Simulation summary

Be2Sn2As3P [#5], C dopant on an As site, Wyckoff 4c, x = 0.25, y = 0.74, z = 0.7, in the chemical potential limit that most favors the defect by r²SCAN with HSE06 band edges → formation energy with the Fermi level at midgap 2.18 eV
C10H14B2CdCl4N2O4 [P-1], O vacancy, site 2i at 0.2 0.2 0.5, in equilibrium with the phases into which the crystal would decompose by r²SCAN+rVV10 with HSE06 band edges → formation energy with the Fermi level at midgap 1.52 eV
ZnRhF5 [#15], vacant Zn site, at the allowed chemical potentials that minimize its formation energy by r²SCAN with HSE06 band edges (remark: further charges may be stable) → formation energy with the Fermi level at midgap 0.23 eV
CaMg3GeN4 [#8], Co dopant on a Mg site, lattice site 2a (0.34 0 0.54), host decomposition products as atomic reservoirs by r²SCAN with HSE06 band edges (remark: further charges may be stable) → formation energy with the Fermi level at midgap 1.07 eV
chalcopyrite InGaAs2, Sn dopant on an In site, at the allowed chemical potentials that minimize its formation energy by r²SCAN+rVV10 with HSE06 band edges (remark: further charges may be stable) → formation energy with the Fermi level at midgap -0.01 eV
MgCdTe2 [#160], N dopant on a Te site, 3a site (0, 0, 0.37), most favorable growth conditions for the defect by r²SCAN+rVV10 with HSE06 band edges → formation energy with the Fermi level at midgap 1.89 eV
Te2SO7 [#31], Sb dopant on a Te site, at the allowed chemical potentials that minimize its formation energy by r²SCAN+rVV10 with HSE06 band edges → formation energy with the Fermi level at midgap -0.04 eV
BiSiSe3 [R-3], Br on Se's site, in the growth that favours it most by r²SCAN+rVV10 with HSE06 band edges → formation energy with the Fermi level at midgap 0.65 eV